Calculated properties

Q: What does r²SCAN+rVV10 give for wurtzite ZnO with indium substituted on 8.33% of cation sites and a compensating cation-vacancy concentration of 4.17% of cation sites (unstressed, disorder represented by a single Zn₄₂In₄O₄₈ quasirandom cell) (remark: not checked against measurements)?
A: The c-axis longitudinal speed of sound under open-circuit conditions is 5.81 km s⁻¹.